| compound | symmetry | theory | remark | ΔEf [eV per atom] |
|---|---|---|---|---|
| NaMgBi | R-3m | hybrid DFT (HSE06) | doubtful: it includes the strain energy of another functional's geometry | -0.5 |
| Pb2NbO4 | I4/mmm | hybrid DFT (HSE06) | - | -1.6 |